* Mg3CdTe4 (#215), cadmium-site tungsten, an ordered alloy: r²SCAN+rVV10 QTAIM charge of the W atom with the defect in the +2 charge state 0.99 e, QTAIM charge of the W atom with the defect in the +1 charge state 0.88 e, QTAIM charge of the W atom with the defect in the -1 charge state 0.42 e